Tl2O [P-3m1] was studied in r²SCAN+rVV10, where its static dielectric constant equals 26.6.

Within r²SCAN+rVV10, LiAuSe [Cmcm] is found to have a static dielectric constant of 11.2.

KAsF6 [R3m] was studied in r²SCAN+rVV10, where its static dielectric constant equals 3.7.

Within r2SCAN, K2AlF5 [P4/mmm] is found to have a static dielectric constant of 5.2.

BaB2O4 [Pbcn] was studied in r2SCAN, where its static dielectric constant equals 6.7. Experimentally, BaB2O4 (β, R3c) has a static permittivity of 6.7 (in the basal plane, constant stress).

Within r2SCAN, Na2PbSnF6 [R3] is found to have a static dielectric constant of 11.0.

NaNbO2F2 [Pc] was studied in r²SCAN+rVV10, where its static dielectric constant equals 22.0.

Within r²SCAN+rVV10, massicot (PbO) is found to have a static dielectric constant of 75.2. In the lab, PbO (Pbcm) shows a static permittivity of 25.9 (β-PbO massicot, orthorhombic).

Ra2SrHf3O9 [Fmmm] was studied in r2SCAN, where its static dielectric constant equals 41.9.

K2TeI2Cl4 [C2/m] was studied in r²SCAN+rVV10, where its static dielectric constant equals 8.9.

Within r²SCAN+D4, LiCd2BrCl4 [P3m1] is found to have a static dielectric constant of 7.1.

Within r2SCAN, SrCO3 [P63mc] is found to have a static dielectric constant of 7.6. In experiments on SrCO3 (strontianite), the static permittivity is 8.85 (at 167 kHz).

Within r²SCAN+rVV10, Lu2CdTe4 [Fd-3m] is found to have a static dielectric constant of 14.4.

Within r²SCAN+rVV10, CaMg2Bi2 [P-3m1] is found to have a static dielectric constant of 16.7.

BaZrO3 [Imma] was studied in r2SCAN, where its static dielectric constant equals 53.3. Experiment gives BaZrO3 (cubic perovskite, Pm-3m) a static permittivity of 43.

Within r2SCAN, ordered Cs0.25Li0.75Cl [I-4m2] is found to have a static dielectric constant of 5.3.

ZrTi2O6 [I-42d] was studied in r2SCAN, where its static dielectric constant equals 66.7.

Cs2K5O2I3 [I4/mmm] was studied in r²SCAN+rVV10, where its static dielectric constant equals 6.7.

Within r²SCAN+rVV10, Na2Be3Al2F14 [P1] is found to have a static dielectric constant of 3.8.

Within r²SCAN+rVV10, BaHf(BO3)2 [R-3] is found to have a static dielectric constant of 12.7.

CaMg2GaN3 [Cm] was studied in r2SCAN, where its static dielectric constant equals 19.5.

Within r2SCAN, Na3PS4 [I-43m] is found to have a static dielectric constant of 11.2.

Within r2SCAN, Sr5Ag2O8 [I4/mmm] is found to have a static dielectric constant of 13.5.

Within HSE06, Na2TiWO6 [R3] is found to have a static dielectric constant of 59.8.

Within r2SCAN, Ba2Bi2O5 [P21/c] is found to have a static dielectric constant of 36.8.

Cr2(CN2)3 [R-3c] was studied in PBEsol+U, where its static dielectric constant equals 11.0.

CsSrF3 [Pm-3m] was studied in r2SCAN, where its static dielectric constant equals 23.5.

Within r2SCAN, Pr3AgO6 [P-1] is found to have a static dielectric constant of 19.2.

KNbO3 [Pnma] was studied in PBEsol, where its static dielectric constant equals 68.4. When KNbO3 (perovskite, Amm2) is measured, the static permittivity is 700 (298 K).

Within r2SCAN, VB2PO8 [P-4] is found to have a static dielectric constant of 6.1.

RbKSe [P-62m] was studied in r²SCAN+rVV10, where its static dielectric constant equals 13.3.

Within r2SCAN, Li5NCl2 [R-3m] is found to have a static dielectric constant of 9.9.